Computed values

| crystal | case | theory | remark | result |
|---|---|---|---|---|
| In-Ga-Zn oxide (amorphous, 3:2:1 metal atomic ratio) | O atom (bonded to 3 In at 2.10 to 2.22 Å), defect-free, quenched sample 8 | LAK on r2SCAN geometries | such values missed their lab check; a learned potential made the glass | oxygen-17 quadrupolar coupling C_Q -4.54 MHz |
| gallium-doped Si3Ge (P-4m2) containing 1.9×10²⁰ cm⁻³ of substitutional Ga_Si (0.521% of that sublattice) | ordered alloy, periodic array of neutral dopants, site beside 2 Si and 2 Ge, at the undoped r2SCAN lattice, site symmetry mm2, no spin-orbit coupling | LAK on r2SCAN geometries | the same calculation in HSE06 missed its lab check; another form is close in energy, and other methods may prefer it | calculated band gap change of the undoped host at the same hole concentration in a jellium background 0.004 eV; m*h,opt of the undoped host at matched carrier density with jellium compensation 0.329 m_e; unscreened plasma frequency ħω_p (undoped host, same hole density, compensating jellium) 0.889 eV |
| N on O's site in amorphous Ga-Zn oxide (Ga:Zn = 1:2) | mean over 3 sites with 2 Ga + 1 Zn around the replaced O | HSE06 | a learned potential made the glass; not checked against measurements, and a related check on crystals missed | trap level Et − Ev (+/−) 1.39 eV |
| amorphous As2Se3 | reaction As-As + HF → As-F + H-As of one molecule with one As-As bond, at one 2.57 Å bond picked for a low transition state, with the attacked As bonded to 2 Se and 1 As, and the leaving As to 2 Se and 1 As at angles of 93° and 104° to the bond | r2SCAN+rVV10 | a learned potential made the glass; other bonds change too; the highest of 2 saddles; rough, as the saddle's unstable mode wasn't resolved | ZPE of the transition state minus that of the free gas and the empty glass 0.03 eV |
| gaseous TiEtCl2 | name: dichloro(ethyl)titanium | binary-encounter-Bethe (BEB) theory on G0W0 levels//ωB97X-D3(BJ) | not checked against measurements | total electron-impact ionization cross section at 70 eV 16.7 Å²; total electron-impact ionization cross section at 100 eV 16.1 Å²; total electron-impact ionization cross section at 200 eV 12.6 Å²; total electron-impact ionization cross section at 500 eV 7.36 Å²; total electron-impact ionization cross section at 1000 eV 4.44 Å² |
| reaction Ir(C2H4)2(Cp)* → Ir(C2H4)(Cp)* + C2H4* on Ir(211) | - | r2SCAN+rVV10//rev-vdW-DF2 | this method puts whole depositions too far uphill; an adsorbate's ring lies on the surface, and has nearly left its metal | ΔEr (each adsorbed species calculated separately) -0.55 eV |
| O monovacancy near the interface of ZnO(11-20) capped with amorphous Al2O3 | 3.5 Å into the amorphous Al2O3 from interface 2, at a site bonded to 3 Al, Fermi level at the VBM of ZnO, against O2 molecules | HISS | one site in one model; not checked against measurements | formation energy, charge state 0 6.99 eV |
| CH3OH(ads) → CH2OH(ads) + H(ads) on Mo(110) at a Cl precoverage of 5.3 nm⁻² | 1.12 nm² cell | harmonic transition-state theory on optB88-vdW//rev-vdW-DF2 | the same calculation in rev-vdW-DF2 missed its lab check on clean surfaces' barriers; the layer rearranges into a higher form than its reference, and a lower one may exist; the barrier may be too high, as the path starts above the reactants' lowest state | log10 of the reverse reaction rate per site in s⁻¹ at unit coverages and 300 °C 4.7 |
| diamond-cubic Ge | (In_{Ge}–S_{Ge}) defect complex, in its lowest form at each charge | HSE06 | a charge isn't stable at this strain | shift of the defect formation energy on +1.5% hydrostatic volume change, q = -1, Fermi level pinned at the valence band maximum -86 meV; formation energy shift for q = -1 at EF = EV under +2% in-plane biaxial strain on (001), energetically preferred orientation -397 meV; strain-induced shift in formation energy for the lowest-energy defect orientation, uniaxial stress along [110], -1% strain, q = -1, EF = E_VBM -76 meV; strain-induced shift in formation energy for the lowest-energy defect orientation, uniaxial stress along [110], +1% strain, q = -1, EF = E_VBM -143 meV |
| In-Ga-Zn oxide (amorphous, 3:1:2 metal atomic ratio) | Zn atom (neighbours O at 1.95, 1.95 and 2.03 Å; H at 1.66 Å; nearest metal Ga at 2.90 Å; 1.66 Å from the defect) at an O vacancy holding two H (charge 0; as two H on metals; the missing O was bonded to 1 In and 2 Zn; nearest metals Zn at 2.0 Å, In at 2.0 Å, Zn at 2.3 Å, In at 3.2 Å and Ga at 3.5 Å) | HSE06 ΔSCF on r2SCAN geometries | not checked against measurements; a learned potential made the glass | ΔEB(Zn 2p) with respect to the pristine-film Zn average 0.49 eV |
| CH3OH* dissociation to CH3O* and H* on Rh(111) with 1.9 preadsorbed methylcyclopentadienyl groups per nm² | 1.57 nm² cell | RPBE//rev-vdW-DF2 | any barrier to entering the layer is left out | ETS relative to the gas-phase reactant 0.99 eV |
| H interstitial in 4:1:1 (In:Sn:Zn) amorphous In-Sn-Zn oxide | 150-atom sample no. 6, Fermi level at the conduction band minimum, against ½H2 | HISS | a learned potential made the glass; the activation energy is too high, to judge by measurements on In-Ga-Zn oxides | E_f + Em (lowest formation energy, long-range migration barrier), q = +1 0.33 eV |
| thermal ALD of CuAl on Al/Cu-terminated η2-CuAl(001) (axes b < c < a) from Cu(acac)2, then Al(N(CH3)2)3, then H2 | doses: 10 Pa for 2 s then 100 Pa for 10 s then 100 Pa for 10 s, with 5 s purges, acac: acetylacetonate | a mean-field microkinetic model on RPBE//rev-vdW-DF2 (worse than guessing on published processes) | this model missed its lab check; growth from the precursor alone may be false; the precursor already loosens a ligand as it lands; the model has no sink for the precursor's carbon, so any that stays limits growth; saturation is unsure, as dense layers rebuild the surface; no growth of CuAl, with solid Al2O3 favoured; that may be false, as this functional puts deposition too far uphill; the co-reactant alone keeps depositing its own metal; not yet steady | net Al loading per cycle at T = 100 °C 0.00 atoms/nm²; net Cu loading per cycle at T = 100 °C 0.026 atoms/nm² |
| Mg substituting for Ni at the Σ9 (221)[1-10] symmetric tilt grain boundary in CsCl-type NiAl | 1.35 solute atoms per nm² | PBEsol | not checked against measurements; a lower structure may exist | most-stable-site segregation energy, bulk NiAl same-site reference, negative when bound -0.62 eV |
| zinc-blende-type BeO alloyed with Zn at a cation fraction of 16.7% | stress-free, one quasi-random Be40Zn8O48 cell | PBEsol | not checked against measurements | ΔE vs. wurtzite (B4) 6.4 meV per formula unit |
| gas-phase abstraction pathway from SiH2I2 + O to SiHI2 + OH | - | ωB97X-D3(BJ) | - | r(Si–H) of the reacting bond in the first reactant 1.48 Å; Mayer bond order (MBO) of the reactive Si–H bond in the first reactant 0.94; Hirshfeld charge of Si in the first reactant 0.24 e |